First-principles data

r²SCAN predicts that NiGaAl4 (I41/amd) has a formation energy of -0.29 eV per atom.
r²SCAN predicts that Ni2TiSn (P63/mmc) has a mean interband ε2 from 800 to 2500 nm of 25.
r²SCAN+rVV10 predicts that CsSrZnCl5 (C2/c) has a field gradient Vzz (Cs) of 7.45 ×10²¹ V/m², a field gradient's asymmetry (Cs) of 0.77, a quadrupole coupling size (Cs) of 0.618 MHz, a highest NQR line (Cs) of 0.124 MHz, a field gradient Vzz (Sr) of -7.62 ×10²¹ V/m² and a field gradient's asymmetry (Sr) of 0.44.
r²SCAN predicts that La2RuZn (P21/m) has an interband ε2 (0.5 eV) of 70, an interband ε2 (0.75 eV) of 50, an interband ε2 (1 eV) of 37, an interband ε2 (1.25 eV) of 33, an interband ε2 (1.5 eV) of 29 and an interband ε2 (2 eV) of 24.